Q: What does r²SCAN on r²SCAN+rVV10 geometries give for a surface Cu atom (bonded to 8 Cu, and to F of the adsorbate; 0.1 Å above the adsorbate-free surface's top heavy atom; one of 4 alike) beside reacted F2 (split into 2 × F (on Cu)) on clean Cu(100) (coverage 0.99 per nm²) (remark: other products may be lower)?
A: The ground-state QTAIM charge of Cu is 0.25 e and the Q_Bader of Cu (final state, incl. core-hole charge) is 0.73 e.

Task: estimate the r²SCAN on r²SCAN+rVV10 geometries result for a surface Cu atom (bonded to O, and to Cl of the adsorbate; 0.6 Å below the adsorbate-free surface's top heavy atom) beside reacted SiH2Cl2 (split into ClH2Si (on Cu and O) and Cl (on Cu)) on bare Cu2O(111) (coverage 0.81 per nm²) (remark: another termination may be more stable; the surface is metastable, as it has a lower form; includes a rearrangement of the slab; other products may be lower).
Answer: ground-state QTAIM charge of Cu 0.50 e and Q_Bader of Cu (final state, incl. core-hole charge) 1.05 e